First-principles data

Task: estimate the r²SCAN result for Mg2Pt7Au [P4/mmm].
Answer: density ρ 17.36 g/cm³, energy relative to competing phases 22 meV per atom, cohesive energy per atom 5.15 eV atom⁻¹ and density of states at the Fermi level 0.85 per eV per atom